Calculated properties

- Co3NiCu2 in C2/m: PBEsol total magnetic moment per atom 0.90 μ_B/atom
- CdCl2-type NiI2 in R-3m, sheet, 1 layer: PBE+D3(BJ) (remark: not the ground state) total magnetic moment per atom 0.67 μ_B/atom
- monoclinic NaNiO2, (100)-oriented surface, slab thickness = 5.0 Å: LDA total magnetic moment per atom 0.25 μ_B/atom
- Fe-Co compound FeCo2, film, in (0001) orientation,, thickness ≈ 12 Å, indexed as {111} in the underlying cubic cell, Pt substituted for the outermost Co: PBE (remark: doubtful) total magnetic moment per atom 1.51 μ_B/atom